First-principles data

DFT-r2SCAN predicts that a Si dangling bond (backed by three Si, a centre of the Pb family) near the interface of SiO2/Si0.75Ge0.25(110) strained to Si (0.9 Å into the Si0.75Ge0.25 from interface 1, total charge 0, reaction: Si• + HF → Si-F + H) (remark: one path at one site in one model; the released atom ends up bonded, not free; not checked against measurements) has a forward barrier of 1.03 eV, a reverse barrier of 1.20 eV and a reaction energy (final less initial state) of -0.17 eV.
r2SCAN+rVV10 gives an O vacancy near the interface of amorphous SiO2 on amorphous InGaZnO4 (model 2) (1.2 Å into the amorphous InGaZnO4 from interface 1, total charge 0, reaction: the O vacancy + H2 → 2 H on its cations) (remark: one path at one site in one model; not checked against measurements) a forward barrier of 1.14 eV.
DFT-r2SCAN predicts that a regular Si-O bond near the interface of nitrided SiO2 on 4H-SiC(11-20) (0.7 Å into the amorphous SiO2 from interface 1, total charge 0, reaction: Si-O + H2O → Si-OH + H-O) (remark: one path at one site in one model; may include a change elsewhere in the stack; not checked against measurements) has a forward barrier of 1.25 eV, a reverse barrier of 0.30 eV and a reaction energy (final less initial state) of 0.95 eV.
RPBE predicts that a Si dangling bond bonded to two O atoms and one Si atom near the interface between SiO2 and Si(001) in model 2 (0.9 Å into the amorphous SiO2 from interface 1, total charge 0, reaction: Si-H → bare Si + H on a nearby anion) (remark: one path at one site in one model; a route with other bond changes is lower; the same calculation in HSE06 missed its lab check) has a forward barrier of 3.27 eV and a reverse barrier of 0.94 eV.
HISS predicts that a Si_3≡Si• defect near the interface of the HfO2/SiO2/Si(001) stack (0.6 Å into the Si from interface 4, the lower (001) face of Si against SiO2, total charge 0, reaction: Si-H → H in one of that atom's back bonds) (remark: one path at one site in one model; the same calculation in HSE06 missed its lab check) has a forward barrier of 1.67 eV, a reverse barrier of 0.25 eV and a reaction energy (final less initial state) of 1.42 eV.
r2SCAN+rVV10 gives an N dangling bond (backed by two Si) near the interface of Si3N4 on the polar faces of Al0.25Ga0.75N (2.7 Å into the amorphous Si3N4 from interface 1, the metal face, (0001), of Al0.25Ga0.75N against Si3N4, total charge 0, reaction: N• + H2 → N-H + H) (remark: one path at one site in one model; the released atom ends up bonded, not free; not checked against measurements) a forward barrier of 0.19 eV, a reverse barrier of 1.66 eV and a reaction energy (final less initial state) of -1.47 eV.